{"compound": "bilayer of GaSe-type GaInS2 (S-Ga-In-S from the bottom) on PtSe2 sliding from AbC AbbA to AbC BccB stacking", "system": "stacking sequence read from the bottom up, capital letters denote anions, lattice-matched by strain", "method": "rev-vdW-DF2", "remark": "not checked against measurements", "lattice constant a [angstrom]": 3.723, "change in the electrostatic potential rise from the vacuum below to the vacuum above [mV]": -85.5, "switchable 2D polarization (half the absolute change in out-of-plane dipole moment per unit area) [pC/m]": 0.379}
{"compound": "a bilayer of BiTeCl (Cl-Bi-Te from the bottom) on BiTeCl (Te-Bi-Cl from the bottom) sliding from AbC AbC to AbC BcA stacking", "system": "sites lettered from the bottom, anions in capitals", "method": "DFT-LDA", "remark": "not checked against measurements", "lattice constant (fixed at the monolayer value) [angstrom]": 4.183, "sliding energy barrier from AbC BcA stacking [meV per unit cell]": 31.81, "sliding barrier per area (out of AbC BcA stacking) [meV/Å²]": 2.099, "sliding energy barrier from AbC AbC stacking [meV per unit cell]": 16.91, "peak interlayer shear stress (out of AbC BcA stacking) [MPa]": 427}